DFT results

crystal & symmetry & system & method & remark & result \\
\hline
indium suboxide & P2$_{1}$/m, #11 & - & DFT-r2SCAN & - & magnetization M 0.00 μB/atom \\
Zr$_{2}$Cr$_{3}$Si$_{5}$ & C2/c, #15 & no spin & DFT-r2SCAN & - & calculated E$_{gap}$ 0.00 eV \\
MnBe$_{3}$ & R$\bar{3}$m, #166 & - & DFT-r2SCAN & - & magnetization M 0.00 μB/atom \\
SnIrS4 & P2/m & - & r²SCAN+rVV10 & - & magnetization M 0.00 μB/atom \\
CuSb2 & Pa-3 & - & r²SCAN+rVV10 & - & mean atomic volume 22.0 Å³ per atom \\
MgAl$_{2}$Se$_{4}$ & R$\bar{3}$m, #166 & - & DFT-r2SCAN & the crystal is unstable & decomposition energy for Se(s) loss 1.68 eV per Se atom \\
Li2TcCl6 & P-31m & - & DFT-r2SCAN & - & maximum magnetic moment on an individual atom 2.02 Bohr magnetons; μ$_{0M}$ 0.00 T; E(lowest non-FM order) − E(FM) -17 meV per magnetic atom \\
Ta4O5 & P42/nmc & - & DFT-r2SCAN & - & formation enthalpy -2.43 eV per atom \\
CuIn$_{3}$O$_{6}$ & Ia$\bar{3}$, #206 & - & DFT-HSE06 & - & calculated E$_{gap}$ 2.22 eV \\
ZnRh$_{2}$SnO$_{6}$ & Cm, #8 & - & r²SCAN+rVV10 & - & ρ$_{calc}$ 7.14 g/cm^3; formation energy with respect to competing phases 52 meV atom⁻¹; atomisation energy per atom 4.75 eV per atom; total density of states (TDOS) at E$_{F}$ 0.02 per eV per atom \\
Ba$_{3}$MgMn$_{6}$Cu$_{2}$As$_{6}$Te$_{2}$ & Imm2, #44 & - & DFT-r2SCAN & - & formation enthalpy -0.81 eV per atom \\
SrZnS2 & P21/c & - & DFT-r2SCAN & - & magnetization M 0.00 μB/atom \\
InC & Pma2, #28 & - & r²SCAN+rVV10 & - & mean atomic volume 17.5 Å³ per atom \\
MnRhO$_{2}$(SeO$_{3}$) & P2$_{1}$/c, #14 & - & r²SCAN+U+rVV10 & - & ρ$_{calc}$ 5.74 g/cm^3; formation energy with respect to competing phases 25 meV atom⁻¹; total density of states (TDOS) at E$_{F}$ 0.21 per eV per atom \\
InTiN$_{2}$ & P3, #143 & - & DFT-r2SCAN & - & formation enthalpy -0.91 eV per atom \\
Cu2Pd3Te4 & P21/c & - & r²SCAN+rVV10 & - & ρ$_{calc}$ 8.64 g/cm^3; formation energy with respect to competing phases 61 meV atom⁻¹; atomisation energy per atom 3.73 eV per atom; total density of states (TDOS) at E$_{F}$ 0.19 per eV per atom \\
Ni$_{4}$Mn$_{3}$Fe$_{2}$Si$_{3}$O$_{16}$ & R3m, #160 & - & DFT-r2SCAN & - & formation enthalpy -2.00 eV per atom \\
LiMgSc$_{5}$V$_{2}$N$_{8}$ & P3m1, #156 & - & DFT-PBEsol & - & ρ$_{calc}$ 4.52 g/cm^3; formation energy with respect to competing phases 108 meV atom⁻¹; total density of states (TDOS) at E$_{F}$ 0.20 per eV per atom \\
AgV$_{2}$O$_{5}$ & C2/m, #12 & - & r²SCAN+U & - & ρ$_{calc}$ 5.09 g/cm^3; formation energy with respect to competing phases -3 meV atom⁻¹ \\
AlV$_{3}$O$_{6}$ & Ia$\bar{3}$, #206 & bands: r2scan, kelvin: 600 & r²SCAN+DMFT on the frontier bands at 600 K & - & instantaneous local magnetic moment along one axis from DMFT on the frontier bands 1.99 Bohr magnetons \\
KNiO2 & C2/m & - & r²SCAN+U & - & maximum magnetic moment on an individual atom 1.03 Bohr magnetons; μ$_{0M}$ 0.00 T; E(lowest non-FM order) − E(FM) -5.9 meV per magnetic atom \\
SrW$_{3}$ & P$\bar{3}$m1, #164 & - & DFT-r2SCAN & - & formation enthalpy 0.05 eV per atom \\
Ga8PbAs6Te & F-43m & - & DFT-r2SCAN & - & magnetization M 0.00 μB/atom \\
K$_{2}$ZnTe$_{2}$ & Ibam, #72 & - & r²SCAN+rVV10 & - & magnetization M 0.00 μB/atom \\